First-principles data

amorphous Al2O3 surface with OH at an areal density of 7.2 nm⁻², C atom (bonded to O and Ru; one of 2 alike) of intact adsorbed RuCpEt(CO)2, coverage 0.90 per nm²; r2SCAN ΔSCF on r2SCAN+rVV10 geometries (remark: not checked against measurements; one small patch, and a learned potential made the glass; the surface is metastable, as it has a lower form); core-level C 1s binding-energy shift (relative to C bonded to O and Ru in gaseous RuCpEt(CO)2): -0.07 eV; initial-state part of the C 1s shift (relative to C bonded to O and Ru in gaseous RuCpEt(CO)2): 0.66 eV; final-state (screening) part of the C 1s shift (relative to C bonded to O and Ru in gaseous RuCpEt(CO)2): -0.73 eV
gas-phase dissociative ionization e⁻ + MgH(NMe2) → MgH + NMe2⁺ + 2 e⁻; CCSD(T)//ωB97X-D3(BJ) (remark: not checked against measurements; a ground state's spin is unsure; the ion is taken intact, though it has a lower isomer); thermochemical threshold energy at 0 K: 11.96 eV
4-layer WSe2 slab with an AbA-CaC-AcA-CbC stacking sequence, sites lettered from the bottom, anions in capitals; LDA (remark: not checked against measurements); lattice constant (fixed at the lone layer's): 3.252 Å; electrostatic potential step (vacuum above minus below): 0.0 mV; out-of-plane 2D polarization (positive upward): 0.000 pC/m
orthorhombic Al2Ti [No. 65], Al interstitial, with the a axis shorter than b; r²SCAN (remark: this method missed its lab check on diffusion in compounds); migration barrier (along a): 0.05 eV; activation energy of diffusion, formation plus migration (along a, stoichiometric crystal at 300 °C): 3.91 eV; migration barrier (along b): 1.93 eV; activation energy of diffusion, formation plus migration (along b, stoichiometric crystal at 300 °C): 5.79 eV; migration barrier (along c): 0.08 eV; activation energy of diffusion, formation plus migration (along c, stoichiometric crystal at 300 °C): 3.93 eV
amorphous In-Ga oxide (In:Ga = 1:5), O atom (bonded to 3 Ga at 1.82 to 1.97 Å) (the higher in coupling of 2 such), defect-free, quenched sample 2; LAK on r2SCAN geometries (remark: such values missed their lab check; a learned potential made the glass); quadrupole coupling C_Q of ¹⁷O: 5.33 MHz
amorphous In-Ga-Zn oxide (In:Ga:Zn = 1:3:2), O atom (bonded to 2 Ga and 1 Zn; 2.95 Å from the defect) at an O vacancy holding one H (charge -1; as H on metal; the missing O was bonded to 1 In, 1 Ga and 1 Zn; nearest metals Zn at 1.8 Å, In at 2.3 Å, Ga at 2.8 Å, Zn at 3.2 Å and Ga at 3.5 Å); LAK on r2SCAN geometries (remark: such values missed their lab check; a learned potential made the glass; metals trap two of the electrons, and in HSE06 such forms are almost never as stable as charge +1; includes a lasting rearrangement of the glass; the sign means little, as η is near 1); quadrupole coupling C_Q of ¹⁷O: 5.10 MHz
InGaZnO4 quenched into the amorphous state at 270 K ps⁻¹, Ga atom (bonded to 4 O; 3.52 Å from the defect) at an O vacancy holding one H (charge -1; as H on metal; the missing O was bonded to 1 In, 1 Ga and 2 Zn; nearest metals Zn at 1.7 Å, Zn at 1.8 Å, Ga at 1.8 Å, In at 2.6 Å and Zn at 3.3 Å); LAK on r2SCAN geometries (remark: such values missed their lab check; a learned potential made the glass; it may ionize in a larger cell; metals trap two of the electrons, and in HSE06 such forms are almost never as stable as charge +1); quadrupole coupling C_Q of ⁷¹Ga: 14.0 MHz
the Σ5 (210)[001] symmetric tilt grain boundary in bcc Fe; r²SCAN (remark: not checked against measurements; r2SCAN probably overstates its magnetism); work of separation: 3.63 J/m²
gaseous Ga(CH2SiMe3)Cl2⁻, doublet, anion of: dichloro(trimethylsilylmethyl)gallium; ωB97X-D3(BJ); Hirshfeld charge on the Ga atom: 0.14 e; Hirshfeld charge on the trimethylsilylmethyl ligand: -0.39 e; least positive Hirshfeld charge on one Cl atom: -0.38 e; most positive Hirshfeld charge on one Cl atom: -0.36 e; Hirshfeld spin population on the Ga atom: 0.69; Hirshfeld spin population on the trimethylsilylmethyl ligand: 0.14
F atom loss from gaseous CoHF to form CoH; PBE0-D3(BJ)//ωB97X-D3(BJ) (remark: not checked against measurements); bond dissociation energy at 0 K: 4.93 eV
clean TiN(100), C atom (in C2H6N; bonded to 3 H and N; one of 2 alike) of reacted Sn(NMe2)4 (split into C6H18N3Sn (on Ti) and C2H6N (on Ti)), coverage 0.86 per nm²; r2SCAN+rVV10 (remark: other products may be lower); shortest bond length C-H: 1.09 Å; longest bond length C-H: 1.12 Å; bond length C-N: 1.44 Å; height above the adsorbate-free surface's top heavy atom: 2.7 Å
wurtzite GaN alloyed with Ca and Si at 8.33% and 8.33% of the cation sites, respectively, stress-free, one quasi-random Ga40Ca4Si4N48 cell; LDA (remark: not checked against measurements); static permittivity perpendicular to c (at fixed strain): 10.28; static permittivity along c (at fixed strain): 11.25
InGaZnO4 in the R3m structure with 11.1% Sb occupancy of the Ga positions (dopant density 1.4×10²¹ cm⁻³), crystal with Ga and Zn in separate layers, periodic array of neutral dopants, at the undoped r2SCAN lattice, no spin-orbit coupling; r²SCAN (remark: not checked against measurements); calculated mean energy of the Sb s level in the gap (above the valence band edge): 1.65 eV; calculated bottom of the Sb s level in the gap (above the valence band edge): 1.46 eV; calculated top of the Sb s level in the gap (above the valence band edge): 1.75 eV; filling of the Sb s level in the gap: 100 %; share on Sb of the Sb s level in the gap: 30 %
tetragonal WSi2 (tungsten silicide) [No. 139], freestanding (001) thin film (t = 1.95 nm), 15 atomic layers, both faces Si-terminated and cut 1.29 Å above the next W layer, 300 K, current along [010]; PBEsol + non-self-consistent spin-orbit coupling on rescaled r2SCAN geometries (remark: not checked against measurements); ballistic conductance per width: 6.03 G₀/nm; ballistic conductance per cross-sectional area: 0.240 ×10¹⁵ S/m²; ratio to the bulk's ballistic conductance per area: 1.83; ratio to the bulk's conductivity (at the same constant relaxation time): 1.25
adsorbate-free Ir(111), Sn atom (in C6H18N3Sn; bonded to 3 N, and to Ir of the surface) of reacted Sn(NMe2)4 (split into C6H18N3Sn (on Ir) and C2H6N (on Ir)), coverage 0.98 per nm²; RPBE ΔSCF on r2SCAN+rVV10 geometries (remark: not checked against measurements; other products may be lower); core-level Sn 3d5/2 binding-energy shift (relative to Sn bonded to 4 N in gaseous Sn(NMe2)4, after adding the adsorbate-free surface's work function): -0.28 eV
α-cristobalite SiO2(101) surface with a single-silanol density of 4.9 nm⁻², reaction O-WF5* + H2O2 → O-WF4(OOH)* + HF (co-reactant's ligand exchange; following O-H* + WF6 → O-WF5* + HF; the grafted W is bonded to one O of the surface), 1.63 nm² cell; transition-state theory on r2SCAN+rVV10 (remark: this method missed its lab check on barriers; a lower path may exist; the products lie above the transition state); log10 of the rate constant of crossing the barrier in s⁻¹ (from the adsorbed state, 300 °C): 4.4; log10 of the rate constant of crossing the barrier in s⁻¹ (from the adsorbed state, 400 °C): 5.3
substrate-free ZrO2 film with a thickness of 8 cation layers, cut parallel to the (011) plane of the polar Pca21 crystal, polar axis c, with 1 HCl taken up on each face per 38 Å² cell; one-shot HSE06 on r2SCAN+rVV10 orbitals and geometries (remark: not checked against measurements; it may have no barrier to the lower form; sensitive to the arrangement of H; only metastable; the k-mesh can miss a band edge); ionisation energy (polarization's positive face): 7.04 eV; ionisation energy (polarization's negative face): 8.87 eV; electron affinity (polarization's positive face): 3.07 eV; electron affinity (polarization's negative face): 4.90 eV; calculated band gap (counting any surface states): 3.97 eV
amorphous InGaZnO_x (In/Ga/Zn molar ratio 3/1/1), In atom (bonded to 6 O at 2.05 to 2.62 Å), defect-free, quenched sample 1; LAK on r2SCAN geometries (remark: such values missed their lab check, which had only other elements; a learned potential made the glass); quadrupole coupling C_Q of ¹¹⁵In: 212 MHz
surface reaction SiN(CH3)2* + H* → HN(CH3)2* + Si* on the Si-terminated TaSi2(10-12) surface; rev-vdW-DF2 (remark: not checked against measurements); reaction energy (each species adsorbed separately): 0.24 eV
SiH3* dissociation to SiH2* + H* on Si-terminated PtSi(011) (cell axes ordered b < a < c); RPBE//rev-vdW-DF2 (remark: the saddle has no imaginary mode on a rigid slab); activation barrier from the adsorbed reactant: 0.95 eV
triclinic Ge4Se3S [No. 2], Cr interstitial, an ordered alloy; r2SCAN+rVV10 with HSE06 band edges (remark: a lower state may be missing; a charge may not be stable; a further charge may be stable); highest stable charge: 3 e
a-HfO2 slab with 6.7 surface OH per nm², reaction O-H* + HfCp(NMe2)3 → O-Hf(C5H5)(NMe2)2* + HNMe2 (HfCp(NMe2)3 = (cyclopentadienyl)tris(dimethylamido)hafnium) at a full inhibitor layer of methanethiol (bound by MeSH + OH* → CH3S* + H2O; 3.3 per nm²), 1.19 nm² cell; optB88-vdW//r2SCAN+rVV10 (remark: not checked against measurements; one patch of a glass that a learned potential made); reaction energy (from the separated reactants to the separated products): -0.61 eV
third transition state in the aqueous cleavage of the Si-O bond of SiF3-OSi(OH)2F (a cluster model of SiO2) by acid hydrolysis with H3O⁺, 3 further explicit waters, etchant at 1 mol/L, associative path; at this point: H transfer; ωB97M-V/SMD//B3LYP-D4; Si-O Wiberg bond order (bond to the leaving group): 0.44; intrinsic atomic orbital charge on the central Si: 2.04 e; intrinsic atomic orbital charge on the leaving O: -0.92 e
beta-ZrF4 (100), top Zr atom (originally bonded to 6 F) carrying 3 H (the surface has 3 F fewer), 1.54 nm² cell; r2SCAN+rVV10; Bader charge of the Zr atom: 2.64 e; total Bader charge of the ligands: -1.59 e; outward displacement of the Zr atom: -0.35 Å; length of the Zr atom's shortest bond to the surface: 2.08 Å; number of the Zr atom's remaining bonds to the surface: 3
beta-gallium sesquioxide, Ga interstitial neighboring N substituting for O, charge +2, on the Ga site with 4 O at 1.84 to 1.87 Å and the O site with 3 Ga at 1.84 to 1.94 Å; r²SCAN; Bader charge of Ga (one atom 1.3 Å from the defect's centre): 1.81 e; Bader charge of Ga (one atom 1.4 Å from the defect's centre): 1.74 e; Bader charge of O (mean over 2 atoms 2.3 Å from the defect's centre): -1.29 e; Bader charge of O (one atom 2.4 Å from the defect's centre): -1.29 e; Bader charge of Ga (one atom 2.7 Å from the defect's centre): 1.96 e; Bader charge of Ga (one atom 2.8 Å from the defect's centre): 1.96 e
Hf3Ni4Ge4 [Immm], r2SCAN structure, axes a < b < c; r2SCAN + SOC; ballistic conductance per area (across the (111) plane): 0.225 ×10¹⁵ S/m²
the gas-phase dissociative ionization e⁻ + TiCl(NH3) → TiCl + NH3⁺ + 2 e⁻; B2GP-PLYP-D3(BJ)//ωB97X-D3(BJ) (remark: not checked against measurements; a ground state's spin is unsure); thermochemical threshold energy at 0 K: 11.14 eV
gas-phase reaction Nb(NEtMe)5 → Nb(NHMe)(NEtMe)4 + C2H4; transition-state theory on ωB97M-V//PBE0-D3(BJ) (remark: not checked against measurements); log10 of the high-pressure rate constant in s⁻¹ (200 °C): -19.1; log10 of the high-pressure rate constant in s⁻¹ (300 °C): -13.3; log10 of the high-pressure rate constant in s⁻¹ (400 °C): -9.3
[HfF3(H2O)5]+ (solvent: water), dodecahedral, singlet; B3LYP-D4/C-PCM with no outer waters (remark: a structure keeps a stray imaginary mode); highest harmonic wavenumber: 3827 cm-1
orthorhombic CaAuSn [No. 44], r2SCAN structure, axes a < b < c; HSE06; ballistic conductance per area (across the (001) plane): 0.206 ×10¹⁵ S/m²; ballistic conductance per area (across the (100) plane): 0.234 ×10¹⁵ S/m²; ballistic conductance per area (across the (010) plane): 0.333 ×10¹⁵ S/m²; ballistic conductance per area (across the (110) plane): 0.275 ×10¹⁵ S/m²; ballistic conductance per area (across the (101) plane): 0.224 ×10¹⁵ S/m²; ballistic conductance per area (across the (011) plane): 0.299 ×10¹⁵ S/m²
bare (100)-oriented Si0.5Ge0.5 surface reconstructed into a p(2×2) pattern of tilted dimers, reaction PH2(tBu) → PH(tBu)* + H* (PH2(tBu) = (tert-butyl)phosphine), 1.22 nm² cell, gas at 10 Pa; transition-state theory on HSE06-D3(BJ)//r2SCAN+rVV10 (remark: r2SCAN+rVV10 missed its lab check on sticking probabilities; a lower path may exist; one random arrangement of the alloy; the product can fall back, so it assumes a further step that takes 1 s); log10 of the net rate per site in s⁻¹, ignoring competing reactions (150 °C): 1.5; log10 of the net rate per site in s⁻¹, ignoring competing reactions (250 °C): 1.6; log10 of the net rate per site in s⁻¹, ignoring competing reactions (350 °C): 1.3; log10 of the net rate per site in s⁻¹, ignoring competing reactions (450 °C): 0.7
NiO(100), starting from the clean surface, with 5.8 O per nm² each exchanged for 2 Cl, reaction O(surface) + Cl2(g) → 2 Cl(surface) + 1/2 O2(g), 1.38 nm² cell; RPBE//r2SCAN+rVV10 (remark: not checked against measurements; a rebuilt layer, which a real surface needn't reach); mean reaction energy (from zero up to this coverage): -0.57 eV